| compound | space group | system | method | remark | result |
|---|---|---|---|---|---|
| gas-phase dissociative ionization e⁻ + Te(NH2)(NEtMe) → Te(NH2)⁺ + NEtMe + 2 e⁻ | - | - | ωB97M-V//ωB97X-D3(BJ) | not checked against measurements; a ground state's spin is unsure | thermochemical threshold energy at 0 K 9.95 eV |
| F-doped silicon oxide (SiOF) with 7 at.% F (amorphous Si36F8O68 model) | - | reaction Si-F + H2 → Si-H + HF of one molecule with one Si-F bond, lowest located in a site search for this bond type | PBE0-D3(BJ) on r2SCAN+rVV10 geometries | the same calculation in r2SCAN+rVV10 missed its lab check on reaction energies; the glass is a bond-switching model | reaction energy (from the free gas and the empty glass, with the by-product removed to the gas, negative if favourable) 1.18 eV |
| the gas-phase dissociative ionization e⁻ + Zn(SiCl3)Cl → Zn(SiCl3) + Cl⁺ + 2 e⁻ | - | - | PBE0-D3(BJ)//ωB97X-D3(BJ) | not checked against measurements | thermochemical threshold energy at 0 K 17.36 eV |
| gaseous NbF5(NH3) | - | name: amminepentafluoroniobium | ωB97M-V without VV10//ωB97X-D3(BJ) | - | dipole moment 4.69 D |
| gaseous RuS3 | - | name: ruthenium trisulfide | ωB97M-V//ωB97X-D3(BJ) | not checked against measurements; the double hybrid and the other functionals disagree | adiabatic electron affinity 3.12 eV |
| hydroxylated α-Al2O3(0001), with 15.3 bridging OH per nm² | - | Al atom (in C3H7AlO; bonded to O, and to 3 O of the surface) of the adsorbed product of the step O-H* + O-AlMe(OiPr)* → (O)2Al(OiPr)* + CH4 (earlier: AlMe2(OiPr) monomer binds at O-H and loses Me as CH4), coverage 0.73 per nm² | r2SCAN ΔSCF on r2SCAN+rVV10 geometries | its lab check passed, but had no case like this; its calibration, in a metal, may not carry over; the product may have lower forms | core-level Al 2p3/2 binding energy (from the vacuum level of the adsorbate-free surface, calibrated to one measured line) 77.65 eV |
| glassy Ga2O3 | - | Ga atom (bonded to 5 O; to 4 O without the defect; 2.56 Å from the defect) at interstitial H (charge -1; as a hydroxyl; nearest metals Ga at 2.6 Å, Ga at 2.6 Å, Ga at 2.8 Å, Ga at 2.9 Å and Ga at 3.1 Å) | HSE06 on r2SCAN geometries | such values missed their lab check; a learned potential made the glass; metals trap two of the electrons, and in HSE06 such forms are almost never as stable as charge +1; includes a lasting rearrangement of the glass | quadrupole coupling C_Q of ⁷¹Ga -17.1 MHz |
| rhombohedral IGZO | R3m | Be_Zn | r2SCAN with HSE06 band edges | a further charge may be stable | highest stable charge 3 e; lowest stable charge 0.00 e |
| a-SiO2 slab with 4.1 surface OH per nm² | - | reaction O-H* + Si(nPr)Cl3 → O-Si(nPr)Cl2* + HCl (Si(nPr)Cl3 = trichloro(propyl)silane), 1.45 nm² supercell, gas pressure 10 Pa | transition-state theory on r2SCAN+rVV10 | not checked against measurements; one patch of a glass that a learned potential made; the slab has a lower form | Arrhenius activation energy of desorption of the gaseous product (250 °C) 0.39 eV; log10 of the prefactor of desorption of the gaseous product in s⁻¹ (250 °C) 15.1; log10 of the rate constant of desorption of the gaseous product in s⁻¹ (250 °C) 11.3 |
| AlN(0001), with NH2 on three in four of the top Al atoms and NH3 on the rest, after replacing 3.0 NH2 per nm² by F | - | 1.00 nm² cell | RPBE//r2SCAN+rVV10 | the polar slab has an unscreened field | shift of the vacuum level from the unmodified surface (against the potential deep in the slab) 0.48 eV |
| CHCOH* dissociation to CCOH* + H* at the (10-15) surface of ruthenium | - | - | rev-vdW-DF2 | - | C-H distance in the transition state (breaking bond) 1.57 Å; magnitude of the transition state's imaginary frequency (rigid slab) 779 cm-1; net Bader charge on the adsorbate in the transition state -0.68 e; zero-point correction to the forward barrier -0.10 eV |
| transition state for diffusion of C into the Ru/Si-terminated CsCl-type RuSi(110) surface | - | 1.4 C/nm², most stable subsurface site at depth ≤ 2.15 Å ↔ most stable site at depth 2.15–4.3 Å | rev-vdW-DF2 | - | vibrational frequency of C in the fixed host (lower of two modes across the path) 692 cm⁻¹; vibrational frequency of C in the fixed host (higher of two modes across the path) 781 cm⁻¹ |
| transition state of the gas-phase oxidative addition Rh(C2H4)2(acac) + H2 → RhH2(C2H4)2(acac) | - | singlet path; acac: acetylacetonate | ωB97X-D3(BJ) | - | H-H distance (breaking bond) 1.08 Å; H-H Mayer bond order (breaking bond) 0.41; Rh-H distance (shorter forming bond) 1.60 Å; Rh-H Mayer bond order (shorter forming bond) 0.56; Rh-H distance (longer forming bond) 1.63 Å; Rh-H Mayer bond order (longer forming bond) 0.51 |
| glassy In2O3 | - | O atom (bonded to 4 In; 3.94 Å from the defect) at interstitial H (charge +1; as a hydroxyl; nearest metals In at 2.6 Å, In at 2.6 Å, In at 2.9 Å, In at 3.0 Å and In at 3.2 Å) | DFT-r2SCAN | such values missed their lab check; a learned potential made the glass | quadrupole coupling C_Q of ¹⁷O 1.10 MHz; field-gradient asymmetry η 0.52 |
| bare WC(0001), ending in W | - | - | r2SCAN+rVV10 | - | work function 5.2 eV |
| H-terminated Si0.5Ge0.5(001)-(2×1), pseudomorphically strained to Si (−2.0%) | - | reaction Si3H8(g) + H* → SiH3* + Si2H6(g) (exchange with a surface group; the molecule's Si atom gives one of its own H atoms to the leaving group, and takes the surface's) at a surface Si atom, A = 2.36 nm² per surface cell | r2SCAN+rVV10 | one random arrangement of the alloy | length of the new Si-Si bond in the product 2.33 Å; length of the new Si-H bond in the product 1.49 Å |
| Al-terminated CsCl-type NiAl(111) roughened by a half-monolayer strip of its own atoms between two straight steps | - | steps spaced roughly 14.0 Å apart, supercell area A = 114 Å² | LAK + Boltzmann transport | the same calculation in r2SCAN missed its lab check on pure metals | diffuseness 1 - p of electron scattering (share of drift momentum lost, 0 if specular) 0.807; added resistivity times thickness per surface of a thick film (averaged over current directions) 12.80 μΩ cm nm; added resistivity times thickness per surface of a thick film (current along [10-1], parallel to the steps) 10.71 μΩ cm nm; added resistivity times thickness per surface of a thick film (current along [1-21], across the steps) 14.91 μΩ cm nm |
| electron-induced heterolytic cleavage of gas-phase In(CF3) into the In cation and the CF3 anion | - | - | r2SCAN-D4//ωB97X-D3(BJ) | not checked against measurements | thermochemical threshold energy at 0 K 6.66 eV |
| surface-bound Al(CH3CH(CH2)CH3)(CH3O) on Al3Ta (110), Al-terminated | - | - | rev-vdW-DF2 | this method missed its lab check | formation energy (against Al(s), CH4(g), H2O(g) and H2(g)) 1.32 eV |
| AlN:Be,Hf (16.7 and 16.7 cat%, respectively), layered hexagonal structure with the layers fixed flat | - | fully relaxed, single Al32Be8Hf8N48 SQS | r2SCAN+rVV10 | - | mean Bader charge of Al 2.52 e; mean Bader charge of Be 1.74 e; mean Bader charge of Hf 2.34 e; mean Bader charge of N -2.36 e |
| SiMe3(NHSiMe3) adsorbed on bare cubic TaN(100), distorted | - | coverage 0.65 per nm², reacted: split into SiC3H10N (on Ta) and SiC3H9 (on Ta), 1 Si-N bond opened | vdW-DF2 | the same calculation in r2SCAN+rVV10 missed its lab check; the thin slab distorts; the surface is metastable, as it has a lower form; other products may be lower | reactive adsorption energy from the gas (negative if exothermic) -1.51 eV |
| Si2Cl6 adsorption on Si(100)-2×1 with a single F on each atom of every dimer | - | intact molecule, surface coverage 0.85 nm^-2 | rev-vdW-DF2//r2SCAN+rVV10 | not checked against measurements | adsorption energy (negative if bound) -0.42 eV |
| gas-phase dissociative electron attachment e⁻ + Zr(MeCp)2(OMe) → Zr(MeCp)2 + OCH3⁻ | - | - | ωB97M-V//ωB97X-D3(BJ) | not checked against measurements | thermochemical threshold energy at 0 K 3.34 eV |
| solid Ti(hmds)(C5H5)Cl2 | - | molecular crystal, space group P-1, Z = 2 in the primitive cell | rev-vdW-DF2 | this method missed its lab check on differences between like compounds; this functional's sublimation energies depend on the pseudopotentials | static sublimation energy (no vibrations) 123.3 kJ/mol; sublimation enthalpy at 298 K (estimated as the static energy minus 2RT) 118.3 kJ/mol; energy to separate the crystal into unrelaxed molecules 129.0 kJ/mol; energy change of a free molecule on relaxing from its shape in the crystal -5.7 kJ/mol |